Simulation summary

formula	symmetry	functional	surface energy γ [J/m²]
PbSn$_2$As$_2$(01$\bar{1}$2) surface	R$\bar{3}$m	r²SCAN+rVV10	0.52